PBE gives BaO₈S₂Sn (space group C2, #5) an energy of formation of -1.77 eV per atom.